Computed values

## C40 TaSi2 (0001) [P6_422], slab thickness = 10.9 Å
DFT (LDA) results
work function: 4.28 eV
observed: TaSi2 (P6222): work function 4.71 eV (298 K)

## W2MoSi6 [Fmmm], neutral Si vacancy (next to 3 Mo, 5 Si and 2 W), 27-atom cell
LAK results
density of states within about 0.4 eV of the Fermi level: 0.324 states/eV per atom